{"formula": "SnS2 (stannic sulfide)", "sg": "R-3m, rhombohedral", "case": "Pd on the Sn site (Pd(Sn)) (site 2 of 2), 1 in every 12 substituted", "lab value": "undoped SnS2 (2H, P-3m1): band gap 2.2 eV (indirect)", "xc": "rVV10", "theoretical largest energy gap near the Fermi level [eV]": 0.863, "theoretical occupied-unoccupied gap [eV]": 0.863}
{"formula": "HfTi3N4", "sg": "I4/mmm", "case": "B substituting for N (next to 1 Hf and 5 Ti), 1 in 16", "xc": "DFT-r2SCAN", "DOS within ~0.4 eV of EF [states/eV per atom]": 0.388}